{"compound": "NiSi", "space_group": "Pnma", "system": "single additional Cl atom, kick-out configuration on an Si site", "method": "PBEsol + defect scattering theory", "remark": "not checked against measurements; less reliable, as a host atom has left its site; another form has nearly the same energy", "orientationally averaged specific residual resistivity (dilute limit) [μΩ cm per at.%]": 51.0}
{"compound": "CoSi2", "space_group": "Fm-3m", "system": "nearest-neighbor Ta_{i}–V_{Co} pair, in a hole beside the vacant site", "method": "LAK + defect scattering theory", "remark": "not checked against measurements; probably only metastable against splitting into two defects", "specific residual resistivity (dilute limit) [μΩ cm per at.%]": 19.1}
{"compound": "TaSi2", "space_group": "P6222", "system": "nearest-neighbor B_{i}–V_{Ta} pair, in a hole beside the vacant site", "method": "r2SCAN + defect scattering theory", "remark": "not checked against measurements", "orientationally averaged specific residual resistivity (dilute limit) [μΩ cm per at.%]": 75.9, "dρ_0,a/dc (c → 0) [μΩ cm per at.%]": 91.6, "c-axis residual resistivity per atomic percent in the dilute limit [μΩ cm per at.%]": 44.5}
{"compound": "Al3V", "space_group": "I4/mmm", "system": "interstitial N next to a vacancy of V, D022 structure", "method": "r2SCAN + defect scattering theory", "remark": "not checked against measurements; only the initial slope, as a whole at.% may add far less", "orientationally averaged specific residual resistivity (dilute limit) [μΩ cm per at.%]": 157, "dρ_0,a/dc (c → 0) [μΩ cm per at.%]": 186, "c-axis residual resistivity per atomic percent in the dilute limit [μΩ cm per at.%]": 100}
{"compound": "W5Si3", "space_group": "I4/mcm", "system": "O at a vacancy of W near W on Si's site, replacing one 8h Si atom", "method": "PBEsol + defect scattering theory", "remark": "not checked against measurements; spin-orbit coupling would change it", "orientationally averaged specific residual resistivity (dilute limit) [μΩ cm per at.%]": 92.8}
{"compound": "AlHf", "space_group": "Cmcm", "system": "N at a vacancy of Al near Al on Hf's site", "method": "r2SCAN + defect scattering theory", "remark": "not checked against measurements; another form has nearly the same energy", "orientationally averaged specific residual resistivity (dilute limit) [μΩ cm per at.%]": 55.6, "dρ_0,a/dc (c → 0) [μΩ cm per at.%]": 22.8, "b-axis residual resistivity per atomic percent in the dilute limit [μΩ cm per at.%]": 78.3, "c-axis residual resistivity per atomic percent in the dilute limit [μΩ cm per at.%]": 65.6}
{"compound": "CuAl", "space_group": "C2/m", "system": "F at a vacancy of Cu near Cu on Al's site, replacing one 2d Al atom, cell with β = 125°", "method": "r2SCAN + defect scattering theory", "remark": "not checked against measurements; another form has nearly the same energy", "orientationally averaged specific residual resistivity (dilute limit) [μΩ cm per at.%]": 20.5, "dρ_0,a/dc (c → 0) [μΩ cm per at.%]": 24.3, "b-axis residual resistivity per atomic percent in the dilute limit [μΩ cm per at.%]": 18.6, "c-axis residual resistivity per atomic percent in the dilute limit [μΩ cm per at.%]": 17.2}
{"compound": "Al2Sc", "space_group": "Fd-3m", "system": "interstitial O next to a vacancy of Sc", "method": "r2SCAN + defect scattering theory", "remark": "not checked against measurements", "specific residual resistivity (dilute limit) [μΩ cm per at.%]": 44.7}